Calculated properties

With r2SCAN, we obtain for the (101) tetragonal Ho2Au2Sn surface in P42/mnm (top layer HoAu, then Sn) an average surface stress (f_xx + f_yy)/2 (positive in tension) of 0.8 N/m. With r2SCAN, we obtain for the (310) tetragonal Zr5Te4 surface in I4/m (top layer Te (out of ZrTe), then Zr, Te, Zr (out of ZrTe) and Zr) an outward relaxation of surface Te atoms relative to the slab center of -0.01 Å. Calculations on a self-trapped electron in HfTiO4 in P2/c with r2SCAN yield a polaron binding energy of 0.55 eV, a trap level below the conduction band edge of 1.35 eV, a lattice deformation energy of 0.80 eV and an activation energy for hopping of 0.19 eV. Calculations on hexagonal Ba3ZnSb2O9 in P63/mmc with r2SCAN yield a theoretical E_g (direct) of 3.08 eV and a bandgap calculated with spin–orbit coupling (SOC) of 3.09 eV. Calculations on the (100) orthorhombic chromium antimony triselenide surface in Pnma (top layer Sb, then Se, Se, Cr and 2 Se, from the bulk band edges) with r2SCAN+rVV10 yield an electron affinity χ of 3.12 eV. Calculations on the F–Y complex (F_i–Y_Zr) in m-zirconia with PBE0 (remark: Y_Zr–F_i can rearrange into a lower defect; F_i can rearrange into a lower defect) yield a binding energy ((Y_Zr-F_i)′′ formed from Y_Zr′ + F_i′, positive if bound) of 0.21 eV. With RPA+ on HSE06's orbitals, we obtain for Mn migration by the interstitial mechanism in HfO2 (polar orthorhombic, charge 0, unpaired electrons: 1) (remark: If the spin changes on the way, to 3 unpaired electrons, the barrier in r2SCAN could be as low as 1.61 eV; If the spin changes on the way, to 3 unpaired electrons, the barrier in HSE06 could be as low as 1.47 eV; this method missed its lab check) an E_m along [0 0 1] of 2.48 eV. Calculations on H at an interstitial site (H_i) in monoclinic monocalcium aluminate in P21/m with r2SCAN with HSE06 band edges yield a transition level (+1/−1) above E_v of 3.91 eV and a transition level (+1/−1) below E_c of 2.97 eV. With HSE06, we obtain for F on Se's site in GeAsSe in Pnna an E_ZPL (hole capture, initial charge 0) of 1.29 eV, a lattice relaxation energy for hole capture by the 0 charge state of 0.69 eV, an average phonon energy for hole capture in charge state 0 of 14 meV, a lower bound on the Huang–Rhys factor S for hole capture in charge state 0 of 48.7, a classical activation energy for non-radiative capture of a hole by the defect with charge 0 of 0.13 eV and an emission peak energy for radiative hole capture in charge state 0 of 0.60 eV. With r2SCAN+rVV10 with HSE06 band edges, we obtain for H at an interstitial site (H_i) in orthorhombic Bi3B5O12 in Pnma (at the chemical potential limit most favorable to the defect) an E_form at the VBM (q = +1) of -1.88 eV and an E_form at the VBM (q = -1) of 4.31 eV. With r2SCAN, we obtain for the (001) tetragonal sodium tetrasulfide surface in I-42d (top layer 2 S, then Na, 2 S and 2 Na) an outward relaxation of surface S atoms relative to the slab center of -0.04 Å. With r2SCAN, we obtain for a small electron polaron in monoclinic BaPd(SO4)2 in C2/m a polaron binding energy of 0.86 eV, a trap level below the conduction band edge of 2.00 eV, a lattice deformation energy of 1.14 eV and an activation energy for hopping of 0.29 eV.